Simulation summary

Compound	Space group	Method	CIE L*	CIELAB a*	b* (CIELAB color)	CIELAB chroma C*
BaPdCu2Ga4	R-3m, #166	r2SCAN meta-GGA	78	-1	8	8
UNi2Al3	P6/mmm	r2SCAN meta-GGA	77	2	6	6
Ac2C2I	C2/c	r²SCAN+rVV10	71	-3	6	6
MoNi	Cmcm	r2SCAN meta-GGA	84	1	-1	1
LuCu2	Imma, #74	r2SCAN meta-GGA	86	1	19	19
DyRuAsO	P4/nmm, #129	r2SCAN meta-GGA	74	-5	6	7
In5Ga4Bi2	C2/m	r2SCAN meta-GGA	89	0.00	-1	1
RuIr2	I4/mmm, #139	r2SCAN meta-GGA	89	1	0.00	1
Sr3Ni6Sb4P2	Immm, #71	r2SCAN meta-GGA	73	0.00	9	9
ZrTa4Mn5	P4/mmm	r2SCAN meta-GGA	81	0.00	-2	2
As2TeSe6	C2/m, #12	r²SCAN+rVV10	74	-2	-4	5
Sc3Ni2Zn4	C2/m, #12	r2SCAN meta-GGA	79	3	4	5
Zr3Se4	Cmmm	r2SCAN meta-GGA	66	18	21	28
YNi4Cu	P-6m2, #187	r2SCAN meta-GGA	83	0.00	5	5
InSn2S4	Cmmm, #65	r2SCAN meta-GGA	66	1	-3	3
Mg5Rh6In	Immm, #71	r2SCAN meta-GGA	78	1	2	2
Sc5Rh4Ag	P4/mmm, #123	r2SCAN meta-GGA	72	9	18	20
Mg2Ga8Al	P4/mmm, #123	r2SCAN meta-GGA	94	1	0.00	1
Ti6Ga2As	P-62m, #189	r2SCAN meta-GGA	73	6	-2	6
ZrZnIn	Cmmm, #65	r2SCAN meta-GGA	73	-2	0.00	2
Nb2V3Al	P63/mmc	r2SCAN meta-GGA	81	1	0.00	1
Ca3Ga3Al2	Cmcm, #63	r2SCAN meta-GGA	80	1	0.00	1
Sr2Ir5Si4	Fmmm	r2SCAN meta-GGA	75	5	4	6
Fe2NiIr	I4/mmm, #139	r2SCAN meta-GGA	85	0.00	-1	1